At the r²SCAN+rVV10 shifted to the HSE06 gap level, K3YBi2Te6 [C2/m, monoclinic] shows a refractive index along c* at a wavelength of 589 nm of 3.17, a refractive index at 589 nm for light polarized along a of 3.99 and a real part of the refractive index for E ∥ b at 589 nm of 4.00. According to r²SCAN shifted to the HSE06 gap, Na3Ag3CuCl8 [C2/m, monoclinic] has a refractive index n at 589 nm for polarisation normal to (100) of 1.84, a real part of the refractive index for E ∥ b at 589 nm of 1.91 and a refractive index n in the crystallographic c direction at λ = 589 nm of 2.09. At the r²SCAN+rVV10 shifted to the HSE06 gap level, RbAlThS4 [P21/m] shows a refractive index along c* at a wavelength of 589 nm of 2.25, a real part of the refractive index for E ∥ b at 589 nm of 2.34 and a refractive index at 589 nm for light polarized along a of 2.37. According to r²SCAN shifted to the HSE06 gap + spin-orbit coupling, SrBi2S4 [Pnma] has a refractive index at 589 nm for light polarized along a of 3.79, a real part of the refractive index for E ∥ b at 589 nm of 3.90 and a refractive index n in the crystallographic c direction at λ = 589 nm of 4.17. At the r²SCAN+rVV10 shifted to the HSE06 gap level, BaPuBr6 [R-3, rhombohedral] shows a RI at 589 nm (polarization ⊥ c) of 2.09 and a refractive index n in the crystallographic c direction at λ = 589 nm of 2.27. According to r²SCAN+U shifted to the HSE06 gap, Na3Cr2MoO6 [C2/m, monoclinic] has a refractive index along c* at a wavelength of 589 nm of 1.94, a real part of the refractive index for E ∥ b at 589 nm of 2.14 and a refractive index at 589 nm for light polarized along a of 2.14. At the r²SCAN shifted to the HSE06 gap level, Mg2TcO4 [Imm2, orthorhombic] shows a refractive index at 589 nm for light polarized along a of 2.42, a real part of the refractive index for E ∥ b at 589 nm of 1.98 and a refractive index n in the crystallographic c direction at λ = 589 nm of 2.13. At the r²SCAN shifted to the HSE06 gap level, Sr4Sn3O10 [I4/mmm, tetragonal] shows a RI at 589 nm (polarization ⊥ c) of 1.91 and a refractive index n in the crystallographic c direction at λ = 589 nm of 1.92. According to r²SCAN+rVV10 shifted to the HSE06 gap, C15H13BrN2 [P-1, triclinic] has a principal refractive index at 589 nm (35° from a) of 1.61, a RI at 589 nm (vibration direction 49° from b) of 1.90 and a refractive index (589 nm, 28° from c) of 2.25. According to r²SCAN shifted to the HSE06 gap + spin-orbit coupling, K4Cd2PbSn [Amm2] has a refractive index at 589 nm for light polarized along a of 4.30, a real part of the refractive index for E ∥ b at 589 nm of 2.38 and a refractive index n in the crystallographic c direction at λ = 589 nm of 4.14. At the r²SCAN shifted to the HSE06 gap level, La2ZnRhO6 [P21/c] shows a real part of the refractive index for E ∥ b at 589 nm of 0.64, a refractive index (589 nm, 61° from c) of 1.38 and a principal refractive index at 589 nm (26° from a) of 1.71. According to r²SCAN shifted to the HSE06 gap + spin-orbit coupling, Sr5Bi2OS [P4/mmm, tetragonal] has a RI at 589 nm (polarization ⊥ c) of 3.00 and a refractive index n in the crystallographic c direction at λ = 589 nm of 3.05. At the r²SCAN shifted to the HSE06 gap level, LuIn(BO3)2 [R-3, rhombohedral] shows a RI at 589 nm (polarization ⊥ c) of 1.83 and a refractive index n in the crystallographic c direction at λ = 589 nm of 1.76. At the r²SCAN+rVV10 shifted to the HSE06 gap level, Ba2ZnP2 [Cmc21, orthorhombic] shows a refractive index at 589 nm for light polarized along a of 3.36, a real part of the refractive index for E ∥ b at 589 nm of 3.42 and a refractive index n in the crystallographic c direction at λ = 589 nm of 3.27. At the r²SCAN+rVV10 shifted to the HSE06 gap level, NaCeBrCl4 [C2/m, monoclinic] shows a principal refractive index at 589 nm (32° from a) of 1.92, a real part of the refractive index for E ∥ b at 589 nm of 1.96 and a refractive index (589 nm, 46° from c) of 2.03. At the r²SCAN+rVV10 shifted to the HSE06 gap level, C14H18N4Se2 [P-1, triclinic] shows a refractive index (589 nm, 39° from c) of 1.77, a RI at 589 nm (vibration direction 40° from b) of 1.90 and a principal refractive index at 589 nm (14° from a) of 2.12. At the r²SCAN+rVV10 shifted to the HSE06 gap level, C11H11FN2OS [P-1] shows a RI at 589 nm (vibration direction 48° from b) of 1.75, a refractive index (589 nm, 8° from c) of 1.77 and a principal refractive index at 589 nm (30° from a) of 1.89. According to r²SCAN+rVV10 shifted to the HSE06 gap, AuPClF3 [Pnma] has a refractive index at 589 nm for light polarized along a of 1.92, a real part of the refractive index for E ∥ b at 589 nm of 1.91 and a refractive index n in the crystallographic c direction at λ = 589 nm of 1.85. According to r²SCAN shifted to the HSE06 gap, ZnAl2Se4 [I-42m, tetragonal] has a RI at 589 nm (polarization ⊥ c) of 2.50 and a refractive index n in the crystallographic c direction at λ = 589 nm of 2.52. According to r²SCAN+rVV10 shifted to the HSE06 gap, Tl3YSc2Te6 [C2/m] has a refractive index at 589 nm approximately along c* of 3.80, a real part of the refractive index for E ∥ b at 589 nm of 3.84 and a principal refractive index at 589 nm (7° from a) of 3.84. At the r²SCAN shifted to the HSE06 gap level, Rh3TlSnS2 [R-3m, rhombohedral] shows a RI at 589 nm (polarization ⊥ c) of 2.62 and a refractive index n in the crystallographic c direction at λ = 589 nm of 3.65. At the r²SCAN shifted to the HSE06 gap level, SrCd(SO4)2 [P-3] shows a RI at 589 nm (polarization ⊥ c) of 1.64 and a refractive index n in the crystallographic c direction at λ = 589 nm of 1.66. According to r²SCAN shifted to the HSE06 gap, CsAgPbF6 [P312] has a RI at 589 nm (polarization ⊥ c) of 1.51 and a refractive index n in the crystallographic c direction at λ = 589 nm of 1.48. According to r²SCAN+U shifted to the HSE06 gap, Li2VBr2Cl2 [Cmmm, orthorhombic] has a refractive index at 589 nm for light polarized along a of 1.84, a real part of the refractive index for E ∥ b at 589 nm of 1.82 and a refractive index n in the crystallographic c direction at λ = 589 nm of 1.86.